HSE06 on r2SCAN geometries predicts that an O atom (neighbours Ga at 1.86 Å (which has 4 O), In at 2.20 Å (5 O), In at 2.32 Å (5 O), In at 2.43 Å (5 O); 2.75 Å from the defect) at an O vacancy holding one H (charge +1; as H on metal; the missing O was bonded to 1 In, 1 Ga and 1 Zn; nearest metals Zn at 1.8 Å, In at 2.0 Å, Ga at 2.8 Å, Zn at 3.0 Å and Zn at 3.3 Å) in low-density amorphous InGaZnO₄ (5.24 g/cm³) (remark: such values missed their lab check; a learned potential made the glass; the structure isn't a minimum in HSE06; the sign means little, as η is near 1) has a ¹⁷O C_Q of 3.39 MHz and an electric-field-gradient (EFG) asymmetry η of 0.97.